Computed values

| Crystal | Symmetry | System | Theory | Remark | Result |
|---|---|---|---|---|---|
| As2 Cu3 O8 | P1̄ | Si at the As position (Si_{As}), sublattice concentration 1/4 | DFT (r2SCAN) | not the ground state | calculated largest energy gap near the Fermi level 0.962 eV; calculated gap between the highest occupied and lowest unoccupied levels 0.074 eV |
| NaInGe | F-43m | Hg substituting for Na, 1 in 8 | DFT (LDA) | - | density of states within about 0.4 eV of the Fermi energy 0.203 states/eV per atom |
| HfTi2Ru4Al | Pmmm | - | MACE-MPA-0 (machine-learned potential) | - | formation energy -0.8 eV/atom |
| cesium zinc tin telluride Cs₂ZnSnTe₄ | I4̄2m | (100) facet, film thickness 18.0 Å | DFT (r2SCAN) | - | VBM depth below vacuum 5.3 eV |
| Ta2Se | - | neutral Ta vacancy (14-fold site) in a sheet, 54-atom cell | mBEEF | doubtful | work function Φ 4.0 eV |
| Ta-W-Ru-Co compound TaWRu₂Co₄ | P4mm | - | DFT (r2SCAN) | - | density of states within about 0.4 eV of the Fermi energy 0.781 states/eV per atom |
| In3GaP2Sb2 | P1 | Si substituting for Ga, 1 in 4 | PET-OMat-S (machine-learned potential) | - | substitution energy E_sub 0.9 eV |
| In2NP | Cm | neutral P vacancy (site 2 of 3), 36-atom cell, from the pure elements | MACE-MPA-0 (machine-learned potential) | - | defect formation energy 1.0 eV |